DFT results

| formula | space group | functional | result |
|---|---|---|---|
| TlYBeF6 | #11 | r2SCAN shifted to the HSE06 gap | refractive index at long wavelengths 1.62; electronic permittivity 2.63; refractive index at 589 nm 1.64; birefringence at long wavelengths 0.016; birefringence at 589 nm 0.017; Abbe number 50 |
| MgNi4O5(O2)2 | #13 | HSE06 | sizes of the largest moments within atomic spheres (Ni) 1.66 μB; sizes of the largest moments within atomic spheres (O) 0.40 μB |
| Ca2CrTa2O8 | #2 | HSE06 | computed least direct gap 3.55 eV; computed band gap with spin-orbit coupling 3.51 eV |
| Tl3Y2BiSe6 | #12 | r2SCAN+rVV10 | volume 28.9 Å³ per atom |